| Crystal | Case | Method | Remark | Result |
|---|---|---|---|---|
| Pca2_1 Hf₀.₅Zr₀.₅O₂ (100) slab in vacuum (4 cation layers) | polar along c, Hf and Zr ordered in alternate layers, after adsorption of 2 H₂O on each face of the 26 Å² cell | one-shot HSE06 on r²SCAN+rVV10 orbitals and geometries | this method missed its lab check; sensitive to the arrangement of H; the k-mesh can miss a band edge | bulk-based ionization potential (IP) of the positive polar face 6.82 eV; ionisation energy from the bulk band edge (polarisation's negative face) 7.13 eV |
| a free-standing (001) film of 12 cation layers cut from polar orthorhombic (Pca21) ZrO2 | polar axis c, 1×2 cell, with 1 × (O²⁻ added on the positive face and O²⁻ taken off on the negative face) per 53 Å² cell | one-shot HSE06 on r²SCAN+rVV10 orbitals and geometries | this method missed its lab check; the k-mesh can miss a band edge | bulk-based ionization potential (IP) of the positive polar face 8.18 eV; ionisation energy from the bulk band edge (polarisation's negative face) 8.41 eV |
| Pca2_1 HfO₂ (010) slab in vacuum (6 cation layers) | P ∥ c, 2 × (O → NH) per face, 26 Å² cell | HSE06 on r²SCAN+rVV10 geometries | this method missed its lab check; sensitive to the arrangement of H; the k-mesh can miss a band edge | IE from the bulk valence band edge (two-face mean) 6.63 eV |
| unsupported ultrathin film of rutile-phase TiO₂ (P42/mnm) consisting of 6 cation planes parallel to (110) | uncovered surfaces, 2×1 periodic cell | r²SCAN+rVV10 | not checked against measurements; the k-mesh can miss a band edge | mean IE of the two faces 7.62 eV; depth of the conduction band minimum below the vacuum level, averaged over both faces 5.26 eV; theoretical bandgap energy (counting any surface states) 2.4 eV |
| unsupported (0001) slab of corundum-type α-Ga₂O₃ (space group R3̄c) containing 10 cation layers | indices based on a 5.0 × 5.0 × 13.4 Å unit cell, bare surfaces | one-shot HSE06 on r²SCAN+rVV10 orbitals and geometries | not checked against measurements; the k-mesh can miss a band edge | mean IE of the two faces 7.95 eV; depth of the conduction band minimum below the vacuum level, averaged over both faces 3.33 eV; theoretical bandgap energy (counting any surface states) 4.6 eV |